CuPtSrAs₂(100) (P4/nmm) (4.3 Å film) was studied in HSE06 hybrid DFT, where its calculated band gap equals 0.00 eV.
Within r2SCAN meta-GGA, Al₂Cs₂P₂S(110) (C2/m) (11.2 Å film) is found to have a calculated band gap of 2.43 eV.
Within HSE06 hybrid DFT, CoPSe (P2₁3) is found to have a calculated band gap of 1.66 eV.
PtIrW₂(110) (P4/mmm) (9.6 Å film) was studied in DFT-LDA, where its calculated band gap equals 0.00 eV.
The (100) surface of Na2TlPS4 (I-42m) (10.6 Å film) was studied in DFT-LDA, where its calculated band gap equals 2.23 eV.
GaAlS₂Se (Cc) was studied in DSH, where its calculated band gap equals 4.31 eV.
ZnAu₅Sr(100) (I-4m2) (3.6 Å film) was studied in r2SCAN meta-GGA, where its calculated band gap equals 0.00 eV.
Cu₂TlKCl₄(010) (I222) (7.4 Å film) was studied in DFT (PBEsol) (remark: doubtful: the cells may differ in a second way, such as a distortion that only some of them made, so their differences needn't come from the stated change), where its calculated band gap equals 2.69 eV.